Crystal; Space group; Theory; Elastic modulus C44 [GPa]; Poisson's ratio (Voigt–Reuss–Hill average); Speed of sound (longitudinal, polycrystalline) [km s⁻¹]; Aggregate shear-wave velocity VS [km s⁻¹]; Debye temperature from elastic wave velocities [K]
Bi2FeHf3Zr3; P-62m, No. 189; SevenNet-l3i5 (machine-learned potential); 41.76; 0.388; 3.705; 1.584; 190.4